Computed values

r²SCAN+rVV10 run on bare (111) face of copper, reaction C7H5O2* → C7H5O* + O* at a full inhibitor layer of benzoic acid (bound by PhCOOH → C7H5O2* + ½ H2; 5.4 per nm²), simulation cell cross-section 1.48 nm² (remark: other bonds change too) finished: Bader atomic charge of the Cu atom taking part in the reaction, at the transition state = 0.30 e, Bader atomic charge of the O atom taking part in the reaction, at the transition state = -0.96 e, Bader atomic charge of the C atom taking part in the reaction, at the transition state = 0.84 e
transition-state theory on ωB97M-V//r²SCAN+rVV10 run on a-HfO₂ with a surface OH coverage of 6.7 per nm², reaction C6H6N* + H2O → aniline + OH* at a full inhibitor layer of aniline (bound by aniline + OH* → C6H6N* + H2O; 4.2 per nm²), 1.19 nm² supercell, gas pressure 10 Pa (remark: r2SCAN+rVV10 missed its lab check on layers' densities and losses; a higher saddle may lie on the way; one patch of a glass that a learned potential made; the loss may only thin the layer) finished: log10 of the site-normalised net rate (s⁻¹) at 150 °C, parallel reactions not considered = 2.7, log10 of the site-normalised net rate (s⁻¹) at 250 °C, parallel reactions not considered = 2.4, log10 of the site-normalised net rate (s⁻¹) at 350 °C, parallel reactions not considered = 2.1, log10 of the site-normalised net rate (s⁻¹) at 450 °C, parallel reactions not considered = 2.0